First-principles data

Q: What does DD-r2SCAN + one-dimensional multiphonon theory with HSE06 coupling give for Sn(Ga)-Mn(Ga) in wurtzite GaN in P63mc, no. 186 (N↑ − N↓ equivalent to 3 μB at q = +2 and 4 μB at q = +1) (remark: the pair isn't bound at some charges; from an extrapolated curve; such values missed their lab check badly, and real capture can be far faster)?
A: The direct MPE hole capture cross section at 300 K (initial charge +1) is 1.7e-16 cm².

Q: What does r2SCAN on HSE06 geometries give for La(Hf)-Al(Hf) in monoclinic HfO2 (charge -1, spin 1/2, about C1 symmetry, nucleus: Hf with 7 O at 2.06 to 2.21 Å, 3.06 Å from the atom with the most spin) (remark: this charge is never the stable one; the isotropic part lacks core polarization)?
A: The isotropic hyperfine coupling constant of ¹⁷⁷Hf is -9.86 MHz and the ¹⁷⁷Hf anisotropic hyperfine parameter b (A∥ = a + 2b) is -0.46 MHz.

Task: estimate the RPBE+D4 result for Mn substituting for Al at the coincidence interface of Al-terminated θ-CuAl2(001) with two sheets of graphene (a single solute atom per 1.08 nm², 3:20 in-plane cell ratio, misoriented by 15°, graphene strained 3.5%/-0.4%) (remark: not checked against measurements; an idealized interface, with no sites tried inside the graphene; its dispersion energy is unsure; its electronic state is unsure).
Answer: energy of the solute at its most stable segregation site minus that on a substitutional site in bulk CuAl2 0.03 eV

Q: What does HISS give for an N vacancy near the interface of Si3N4 on the polar faces of Al0.25Ga0.75N (1.5 Å into the amorphous Si3N4 from interface 1, the metal face, (0001), of Al0.25Ga0.75N against Si3N4, total charge +1, reaction: the N vacancy + H2 → 2 H on its cations) (remark: one path at one site in one model; the bonds that change differ from those named; not checked against measurements)?
A: The ΔE‡ (forward) is 0.74 eV, the E_TS − E_FS is 1.09 eV and the energy of the final state relative to the initial state is -0.34 eV.

Task: estimate the HSE06 result for a Si vacancy near the interface of HfO2/SiO2 on Si(110) (0.8 Å into the Si from interface 1, the upper (110) face of Si against SiO2, at a site bonded to 1 O + 3 Si) (remark: one site in one model; one charge is only metastable; includes a wider rearrangement of the stack; the carrier is trapped on other atoms nearby; this method missed its lab check; includes rebonding).
Answer: vertical charge transition level above the Si VBM (charge -2 → -1) 0.48 eV, E_rel (q: -2 → -1, after the vertical transition) 1.00 eV and ΔQ = (Σ m_i ΔR_i²)^½ between charge states -1 and -2 22.3 amu^½ Å

Task: estimate the r2SCAN+rVV10 result for the band of the O-H stretch of hydrogen-bonded OH bonded to Si (2 modes per cell) at the reacting site before the step Hf-O-H* + GaMe3 → Hf-O-GaMe2* + CH4 (earlier: HfCl4 binds at O-H and loses Cl as HCl, then H2O replaces the grafted group's Cl with OH, releasing HCl (three times)) on α-cristobalite SiO2(101) surface with 4.9 single silanol groups per nm² (lateral cell size 1.6 nm²) (remark: such values missed their lab check in r2SCAN+rVV10).
Answer: lowest harmonic normal-mode frequency within the band 3331 cm-1, highest harmonic normal-mode frequency within the band 3359 cm-1, band position in the harmonic approximation with the electric vector perpendicular to the surface 3355 cm-1 and harmonic wavenumber for an electric field parallel to the surface 3336 cm-1

Task: estimate the r²SCAN result for an O atom (bonded to 3 In and 1 Zn; 2.81 Å from the defect) at an O vacancy (charge 0; the missing O was bonded to 2 In, 1 Ga and 1 Zn; nearest metals Zn at 1.7 Å, Ga at 2.0 Å, In at 2.4 Å, In at 2.6 Å and Ga at 3.2 Å) in amorphous In-Ga-Zn oxide (In:Ga:Zn = 4:1:1) (remark: such values missed their lab check; a learned potential made the glass).
Answer: oxygen-17 quadrupolar coupling C_Q 4.72 MHz and EFG asymmetry parameter η 0.41

Task: estimate the harmonic transition-state theory on rev-vdW-DF2 result for F transfer from adsorbed SiF2I2 to the Si/Ti-terminated C54-TiSi2(131) surface (unit cell with a < b < c) to give SiFI2* and F* (remark: this method missed its lab check on barriers; it probably has a faster way to split; only an estimate, as no saddle converged; a reactant or product has no intact minimum).
Answer: log10(k_rev/s⁻¹) at 300 °C, per site at unit coverages -5.1

Task: estimate the r2SCAN on r2SCAN+rVV10 geometries result for a surface Mg atom (bonded to 5 O, and to F of the adsorbate; level with the adsorbate-free surface's top heavy atom; one of 3 alike) beside intact adsorbed hexafluorobutadiene on clean MgO(100) surface (adsorbate coverage of 0.71 per nm²) (remark: at best metastable, as a reacted form is lower).
Answer: Bader atomic charge q(Mg) in the electronic ground state 1.68 e and atoms-in-molecules (AIM) charge on Mg with the core vacancy present and its charge counted 2.29 e

Q: What does rev-vdW-DF2 give for adsorbed SiF2 on Pt(111) (remark: this method missed its lab check)?
A: The E_ads (negative if bound) is -3.31 eV and the E_form (ref. HF(g), SiH4(g), H2(g)) is -4.41 eV.

Task: estimate the HSE06//r2SCAN+rVV10 result for the removal of one surface atom as SiF3(g) on initially bare 4H-SiC(11-20), after adsorbing 11.2 HF per nm² (1.07 nm² cell) (remark: not checked against measurements; a rebuilt layer, which a real surface needn't reach; an upper bound).
Answer: minimum removal energy over the sites sampled, any ligands coming from the surface 4.03 eV

Task: estimate the r2SCAN ΔSCF result for Y(Zr)-Ta(Zr) in baddeleyite (ZrO2) (charge 0, atom: Y with 7 O at 2.16 to 2.33 Å, part of the defect) (remark: such values missed their lab check, which had only other elements).
Answer: Y 3d core-level binding energy shift relative to substitutional Y on the Zr site in charge state -1 0.25 eV, Y 3d initial-state CLS vs. Y_Zr (q = -1) 0.25 eV and core-hole screening contribution to the Y 3d binding-energy shift with respect to substitutional Y_Zr with charge -1 0.00 eV

Q: What does r2SCAN with HSE06 band edges give for Rh on Hf's site in HfZrO4 in P21 (an ordered alloy, in the growth that favours it most, with chemical potentials relative to the elements of -0.32 eV for Rh and -8.85 eV for Hf) (remark: an unsure finite-size correction; not checked against measurements)?
A: The ΔE_f(q = -5) with the Fermi energy at the VBM is 20.68 eV.

Task: estimate the LC-ωPBE-D3(BJ)/SMD//B3LYP-D4 result for the aqueous cleavage of the Ge-Ge bond of GeH-Ge at a corner of a ten-atom cage cut from germanium and capped with H, as on a (111) face (a cluster model of germanium) by water (adduct-free direct route in pure H₂O, 3 explicit waters in addition to the reactants) (remark: this method missed its lab check).
Answer: ΔG_RC relative to isolated reactants (T = 25 °C) 12.8 kJ/mol, Gibbs free energy change from the separated reactants to the bond-cleaved intermediate bearing a new group on the central atom at 25 °C 181.3 kJ/mol, ΔG‡(TS2, H transfer) measured from the separated reactants at 25 °C 167.0 kJ/mol and ΔG of the product complex vs. separated reactants (25 °C) 50.9 kJ/mol

Q: What does rev-vdW-DF2 give for the dissociation of adsorbed BH3 to adsorbed BH2 and H on Rh(211) with 1.7 preadsorbed acetylacetonate ligands per nm² (1.78 nm² cell, acac: acetylacetonate)?
A: The B-H bond length in the transition state (breaking bond) is 1.75 Å, the imaginary frequency of the transition state (magnitude, rigid slab) is 333 cm-1, the net atomic Bader charges summed over the adsorbate in the transition state is -0.10 e and the ΔE_ZPE‡ for the forward reaction is -0.10 eV.

Task: estimate the DD-RSH-CAM result for the B(i) defect in cubic Dy2O3.
Answer: shortest B–O separation, defect charge -2 1.44 Å

Q: What does r²SCAN give for an In atom (bonded to 5 O at 2.05 to 2.39 Å) in amorphous mixed oxide of indium, gallium and zinc in the atomic proportions 2:1:2 (defect-free quenched configuration #6) (remark: such values missed their lab check, which had only other elements; a learned potential made the glass)?
A: The quadrupole coupling constant C_Q of ¹¹⁵In is 255 MHz and the EFG asymmetry parameter η is 0.76.

Task: estimate the rev-vdW-DF2 result for the band of the rock of CH3 bonded to Si (the highest in wavenumber of 3 such; 3 modes per cell) at the reacting site after the step S-H* + SiMe3(NMe2) → S-SiMe3* + HNMe2 on sphalerite-type ZnS(110) with a 2:1 mix of molecular and dissociated (SH + H) H2S, totaling one molecule per surface Zn (lateral cell size 1.2 nm²) (remark: not checked against measurements; the product may have lower forms).
Answer: integrated IR absorption intensity per cell, polarised along the surface normal 76 km/mol

Task: estimate the r2SCAN molecular dynamics result for the Al knock-on in AlN in P63mc, no. 186 (hexagonal wurtzite lattice, struck atom bound to 4 nitrogen atoms, cell of 192 atoms at 0 K, a single 88.7 eV recoil in the [-0.73 1 -0.27 -0.28] direction, 43° from heading straight for a bonded atom, initial line of flight missing the nitrogen atom 3.5 Å ahead by 1.0 Å).
Answer: PKA kinetic energy at t = 3.13 fs 82.15 eV, PKA kinetic energy at t = 4.96 fs 75.71 eV, PKA kinetic energy at t = 7.36 fs 68.98 eV, PKA kinetic energy at t = 10.92 fs 48.89 eV, PKA kinetic energy at t = 16.32 fs 17.19 eV and PKA kinetic energy at t = 24.09 fs 3.53 eV

Q: What does r2SCAN+rVV10 give for a threefold-coordinated Ga with a dangling bond, bonded to two As and one O, near the interface of Al2O3 on the cation-terminated In0.5Ga0.5As(001) surface (0.5 Å into the In0.5Ga0.5As from interface 2, the lower cation-terminated (001) face of In0.5Ga0.5As against Al2O3, total charge 0, reaction: among the atoms of Ga-H + H′2, a step that breaks In-H and H-H and forms Ga-H, In-O and H-H) (remark: one path at one site in one model; a more direct path may be much lower; not checked against measurements)?
A: The E_TS − E_FS is 0.71 eV.

Q: What does LAK with a full core hole on r2SCAN geometries give for an O atom (neighbours Ga at 1.85 Å (which has 4 O), In at 2.01 Å (5 O), In at 2.09 Å (5 O)) in amorphous mixed oxide of indium, gallium and zinc in the atomic proportions 1:2:1 (quenched structure 5, no defects, broadening of 1 eV, energy axis shifted so the ZnO peak matches experiment) (remark: such values missed their lab check; a learned potential made the glass)?
A: The leading-edge position of the O K-edge XAS at σ_abs = 0.25 Mb is 532.03 eV, the absorption-weighted mean photon energy ⟨E⟩ at the O K edge from 528 to 548 eV is 538.87 eV, the photon energy of the 1st of 3 absorption maxima at the oxygen K edge is 534.4 eV, the energy of the 2nd of 3 peaks in the O K-edge XANES is 537.3 eV and the energy of the 3rd of 3 absorption maxima at the oxygen K edge is 543.6 eV.

Task: estimate the HSE06 result for V_N defect in the interface region of Si3N4 on Si(001) (at a depth of 2.3 Å in amorphous Si3N4 from interface 2, 3-fold coordinated by Si) (remark: one site in one model; the carrier is trapped on other atoms nearby; its rebonding leaves an atom further out short of a bond; this method missed its lab check).
Answer: isotropic 29Si hyperfine splitting constant of the atom bearing the most spin density, in the 0 charge state -464.1 MHz

Task: estimate the LDA result for a perovskite CaTiO3/CaZrO3 (111) superlattice (repeating sequence of 1 then 1 cation planes, unstressed cell) (remark: not checked against measurements).
Answer: energy measured from the phase-separated perovskites 0.5 CaTiO3 + 0.5 CaZrO3 65.4 meV per formula unit

Q: What does LAK on r2SCAN geometries give for a Zn atom (bonded to 4 O; 3.07 Å from the defect) at an O vacancy (charge 0; the missing O was bonded to 2 In and 1 Ga; nearest metals Ga at 1.5 Å, In at 1.7 Å, In at 2.5 Å, Ga at 2.8 Å and Zn at 3.1 Å) in amorphous In-Ga-Zn oxide (In:Ga:Zn = 2:3:1) (remark: such values missed their lab check; a learned potential made the glass)?
A: The ⁶⁷Zn C_Q is -21.5 MHz.

Q: What does HSE06-D3(BJ)//r2SCAN+rVV10 give for the reaction Ga(CH3)3(g) → Ga(CH3)2* + CH3* (dissociative adsorption; Ga(CH3)2 goes to the N atom and CH3 to the Ga atom) at two bonded surface atoms (bare Ga and bare N) on clean GaN(10-10), with one Al atom in the nearest like top site that isn't bonded to the site (1.32 nm² cell) (remark: not checked against measurements)?
A: The adsorption energy before reaction (negative if bound) is -1.80 eV and the reaction energy relative to the separated reactants is -2.71 eV.

Q: What does HSE06 give for a Ga dangling bond (backed by three N) with Ge in place of the Ga near the interface of Si3N4 on the polar faces of GaN (0.6 Å into the GaN from interface 1, the Ga face, (0001), of GaN against Si3N4) (remark: one site in one model)?
A: The net magnetic moment (spin only) in charge state +2 is 0.00 Bohr magnetons, the shortest bond distance from the Ge atom, to a neighbouring N, charge state +2 is 1.797 Å and the q_IAO(Ge), charge state +2 is 1.31 e.

Task: estimate the optB88-vdW//rev-vdW-DF2 result for splitting of chemisorbed HCO into adsorbed CO and a hydrogen adatom on Al-terminated NiAl(100) (remark: the same calculation in rev-vdW-DF2 missed its lab check).
Answer: barrier height from the adsorbed reactant to the transition state 1.93 eV

Q: What does TASK give for an O vacancy near the interface of SiO2 on relaxed Si0.25Ge0.75(001) (5.6 Å into the amorphous SiO2 from interface 2, at a site bonded to 2 Si) (remark: one site in one model; shallow levels aren't counted)?
A: The stable charge state for E_F from E_V to E_C in Si0.25Ge0.75 is 0.00 e.

Q: What does HSE06 ΔSCF on HSE06+D3(BJ) geometries give for a Mo atom (bonded to 5 S at 2.36 to 2.37 Å; 2.4 Å from the defect's centre; 2.9 Å into the monolayer MoS2 from the other interface) at an S vacancy (charge +1; spin moment 1 μB; 1.5 Å into the monolayer MoS2 from the interface) in a stack of SiO2 (amorphous) on MoS2 (monolayer) (remark: atoms' shifts narrowly missed their lab check; one small model of the interface; the mean of any spin-split line; includes a wider rearrangement of the stack; atoms move off their sites; includes a move of the unpaired electrons, which photoemission may not show)?
A: The Mo 3d binding energy shift with respect to the same atom without the defect is 0.34 eV.

Q: What does r²SCAN give for one impact of a neutral 25 eV Xe atom on bare Si(100) p(2x2) slab with tilted dimers (at normal incidence, aiming point 0.1 Å from the highest Si atom, line of incidence 0.10 Å from surface Si and 1.82 Å from Si at a depth of 1.4 Å, substrate at 0 K) (remark: not checked against measurements; the slab is thin for this impact; not converged with the k-mesh; one trajectory, not a mean)?
A: The net energy change of the relaxed slab plus any departed species at rest, relative to the pristine slab and the free projectile is 6.15 eV.

Q: What does ωB97X-D3(BJ) give for the product complex of the gas-phase ligand exchange GaF3 + SiCl4 → GaClF2 + SiCl3F (singlet)?
A: The Si–F distance (bond formed in the reaction) is 1.63 Å and the Mayer bond order of the Si–F bond formed in the reaction is 0.96.

Q: What does r2SCAN + harmonic transition-state theory give for Br(i) diffusion in RuSi in Pm-3m, no. 221 (kick-out path with Br replacing Si, in 1 bar Br2, treated as a dilute solid solution with no compound precipitation) (remark: not checked against measurements; the small cell strains the interstitial, raising its energy; the small cell strains the saddle, raising its energy; one saddle of the network is mostly a move of host atoms, with an assumed prefactor; the barrier differs much at the rougher settings that chose the path)?
A: The common logarithm of the permeability coefficient in atoms per metre per second at 100 °C is -145.7, the common logarithm of the permeability coefficient in atoms per metre per second at 400 °C is -72.9 and the common logarithm of the permeability coefficient in atoms per metre per second at 800 °C is -39.1.